Calculated properties

rhombohedral SnSi₄C₃Ge₂ (No. 160), pressure: 4.5 GPa by DFT (PBEsol) → density of states within about 0.2 eV of the Fermi level 0.171 states/eV per atom
ScIn2P2As (P-6m2), at 4.5 GPa by DFT-LDA → density of states within about 0.2 eV of the Fermi level 0.262 states/eV per atom
AgInSe2 (R-3m), +0.8% uniaxial strain along [1-100] by DFT (PBEsol) → density of states within about 0.2 eV of the Fermi level 0.360 states/eV per atom, mean Fermi velocity 4.786 10⁵ m/s, energy relative to the unstrained cell 0.274 meV/atom, uniaxial stress, positive in tension 0.545 GPa
tetragonal Al₂Ca (No. 139) by AM05 → density of states within about 0.2 eV of the Fermi level 0.460 states/eV per atom
MnOBr, nanosheet by DFT-LDA → density of states within about 0.2 eV of the Fermi level 0.388 states/eV per atom, spin polarisation near the Fermi level 92.38 %, largest spin moment on one atom 3.608 μB
ReWSe₄, nanosheet, strained +1.2% along both in-plane axes by r2SCAN meta-GGA → density of states within about 0.2 eV of the Fermi level 0.325 states/eV per atom, energy relative to the unstrained cell 3.835 meV/atom, mean in-plane stress, positive in tension 1.598 N/m
cubic SnCoCu₂ (No. 225), pressure: 2 GPa by LDA (VWN) → density of states within about 0.2 eV of the Fermi level 0.819 states/eV per atom, mean Fermi velocity 3.830 10⁵ m/s, spin polarisation near the Fermi level -37.94 %, largest spin moment on one atom 0.698 μB
rhombohedral MnHgTe₂ (No. 160), cell parameters taken from CdMnTe₂ by DFT (PBEsol) (remark: doubtful) → density of states within about 0.2 eV of the Fermi level 0.094 states/eV per atom, spin polarisation near the Fermi level -6.38 %